Calculated properties

r2SCAN gives Sn-doped Σ9 (221)[1-10] symmetric tilt grain boundary of fcc Rh (substituting for Rh 2.4 Å from the boundary plane, one solute atom per 0.87 nm²) (remark: this method missed its lab check) an energy change on moving the solute from a substitutional site in bulk Rh to the segregation site of -0.15 eV.